DFT results

| crystal | space group | method | energy of formation [eV per atom] |
|---|---|---|---|
| Zr2AuIn2 | No. 55 | DFT (r2SCAN) | -0.49 |
| Sc2TiCoPd8 | No. 123 | DFT (r2SCAN) | -0.74 |
| Zr2OSe3 | No. 11 | r2SCAN+rVV10 | -2.10 |
| Cd3Ti5N4 | No. 194 | DFT (r2SCAN) | -1.35 |
| AlTe (aluminium monotelluride) | No. 194 | r2SCAN+rVV10 | -0.44 |
| Co2FeRuS5 | No. 12 | r2SCAN+rVV10 | -0.30 |
| ScReMn2Fe6Ge2 | No. 156 | rVV10 | -0.08 |
| Mn2InC | No. 194 | DFT (r2SCAN) | -0.06 |